DFT results

Task: estimate the r2SCAN meta-GGA result for a neutral V_Ga center (site 1 of 2) in ordered LaGa0.8Al0.2 (space group P4/mmm) (40 atoms per supercell).
Answer: mean outward NN displacement Δr around the defect -0.035 Å and greatest distance moved by any host atom 0.068 Å

Q: What does DFT (PBEsol) give for a Cu_Mn center in Al2MnTi (space group P4/mmm) (substitution level 1/8)?
A: The lattice parameter along the a axis is 2.778 Å, the c-axis length is 7.373 Å, the average distance from the dopant site to its 12 nearest neighbors is 2.646 Å and the relative change in mean atomic volume is 0.014 %.

Task: estimate the PET-OMat-S (machine-learned potential) result for the trirutile O6Ta2Zn (001) surface (18.3 Å thick film).
Answer: γ_surf 1.65 J/m²

Task: estimate the HSE12 result for a free-standing 2D crystal of ordered ZrSe0.5Te1.5.
Answer: VBM depth below vacuum 5.22 eV

Task: estimate the BEEF-vdW result for the (100) surface of Mn4RhCo3 (space group I4/mmm) (8.1 Å film).
Answer: E_vac − E_F 4.73 eV

Task: estimate the HSE06 hybrid DFT result for an Al_Ga center in Ca2GaPt2 (space group P-1) (substitution level 1/6).
Answer: substitution energy E_sub -0.20 eV

Task: estimate the rigid-ion Morse (force field) result for Ca3Ge8MgO20 (space group Pm).
Answer: modulus of rigidity (Hill average) 85.22 GPa, polycrystalline Young's modulus (Hill) 219.3 GPa, ω_max(Γ) of the simulation cell 926.0 cm⁻¹, mixing energy relative to CaGe2O5 and MgGe2O5 in the Pbam structure 2.440 meV per atom, Poisson's ratio (Hill) 0.287 and longitudinal sound velocity v_l (polycrystalline) 7.565 km/s

Q: What does r2SCAN meta-GGA give for a neutral Vac_V center (site 4 of 4) in RuV15 (space group Pm-3m) (32 atoms per supercell)?
A: The mean outward NN displacement Δr around the defect is -0.128 Å and the greatest distance moved by any host atom is 0.167 Å.

Task: estimate the r2SCAN meta-GGA result for the GaNiZr4 (101) surface (space group P4/mcc) (4.1 Å thick film).
Answer: γ_surf 1.77 J/m²

Q: What does r2SCAN meta-GGA give for Hf4In5Sc (space group P4/mmm)?
A: The DOS within ~0.4 eV of E_F is 0.618 states/eV per atom.

Q: What does AM05 give for In substituting for Au (next to 8 Au and 2 Zn) in BaAu11Zn (space group C2/m) (9.09% In)?
A: The DOS within ~0.4 eV of E_F is 0.262 states/eV per atom.

Q: What does r2SCAN meta-GGA give for an As_P center in CoIrLaP2 (space group I-4m2) (10% As-doped)?
A: The lattice parameter along the a axis is 3.810 Å, the c-axis length is 11.85 Å, the average distance from the dopant site to its 4 nearest neighbors is 2.431 Å and the relative change in mean atomic volume is 0.838 %.

Task: estimate the DFT (PBEsol) result for the Pd4Te (110) surface (space group P-421c) (7.6 Å thick film).
Answer: DOS within ~0.2 eV of E_F 0.726 states/eV per atom

Q: What does optB86b-vdW give for a (010) thin film of AsIrTe (ca. 12 Å thick, outermost tellurium exchanged for selenium)?
A: The VBM depth below vacuum is 5.49 eV.

Task: estimate the r2SCAN meta-GGA result for a neutral Ag vacancy in ScAgZn2 (space group Fm-3m) (32-atom cell).
Answer: DOS within ~0.4 eV of E_F 0.416 states/eV per atom

Q: What does MACE-MPA-0 (machine-learned potential) give for ordered Ta2W0.5Mo2.5 (space group P4/mmm)?
A: The formation energy from the elements is -0.17 eV/atom.

Q: What does PBEsol+DMFT give for Co8Mo (space group I4/mmm)?
A: The largest lasting magnetic moment of any d shell in the paramagnetic regime is 0.472 Bohr magnetons, the largest equal-time local magnetic moment of any d shell is 1.764 Bohr magnetons and the m*/m_band is 1.808.

Task: estimate the r2SCAN meta-GGA result for the GaHf2N (10-10) surface (space group P63/mmc) (11.0 Å thick film).
Answer: DOS within ~0.2 eV of E_F 0.442 states/eV per atom

Task: estimate the HSE06 hybrid DFT result for a neutral H_i center in Ge3HfO8 (space group C2/m) (36-atom supercell, referenced to the pure elements) (remark: doubtful: it includes the strain energy of another functional's geometry).
Answer: energy of formation 1.85 eV

Task: estimate the N12 result for the Al2Au2Sr (100) surface (space group P4/nmm) (8.9 Å thick film) (remark: doubtful: it includes the strain energy of another functional's geometry).
Answer: γ_surf 1.01 J/m²

Task: estimate the rVV10 result for Pt3Se10Ti2 (space group C2/m).
Answer: atomic volume 22.4 Å³/atom

Task: estimate the DFT-LDA result for Co2GaZr5 (space group I4/mcm).
Answer: DOS within ~0.4 eV of E_F 1.199 states/eV per atom

Q: What does r2SCAN meta-GGA give for Au substituting for Zn in Ir3Zn2 (space group R-3m) (1 in 14)?
A: The DOS within ~0.4 eV of E_F is 0.684 states/eV per atom.

Q: What does r2SCAN meta-GGA give for the (10-10) surface of NiCuAl4 (space group P-3m1) (7.3 Å film)?
A: The E_vac − E_F is 4.32 eV.

Task: estimate the r2SCAN meta-GGA result for the (11-20) surface of LaIrZn (space group P-6m2) (8.6 Å film).
Answer: calculated E_gap 0.00 eV

Task: estimate the optPBE-vdW result for an Ag_Ir center in AlCa2GaIr2 (space group C2/c) (substitution level 1/8).
Answer: DOS within ~0.4 eV of E_F 0.453 states/eV per atom

Task: estimate the DFT (PBEsol) result for CrF6La (space group Fm-3m) (remark: doubtful).
Answer: directionally averaged hole effective mass (harmonic mean) 8.079 m_e

Task: estimate the r2SCAN meta-GGA result for a Hf_Mo center in Mo2NbSi6 (space group C222) (substitution level 1/8).
Answer: lattice parameter along the a axis 4.716 Å, unit-cell parameter b 8.118 Å, c-axis length 6.541 Å, average distance from the dopant site to its 10 nearest neighbors 2.698 Å and relative change in mean atomic volume 1.578 %

Q: What does DFT (PBEsol) give for Cr substituting for Mn in TaNbMoMn (space group P4mm) (1 in 8)?
A: The DOS within ~0.4 eV of E_F is 0.680 states/eV per atom.

Q: What does r2SCAN meta-GGA give for the Pb2S2SnTe (10-10) surface (space group P-3m1) (14.8 Å thick film)?
A: The γ_surf is 0.20 J/m².

Q: What does PET-MAD-S 1.6 (machine-learned potential) give for Ba4Ca5Se3Te6 (space group C2)?
A: The bulk modulus K is 38 GPa.

Q: What does DFT (PBEsol) give for C3HfTaV (space group I4mm)?
A: The formation energy from the elements is -0.65 eV/atom.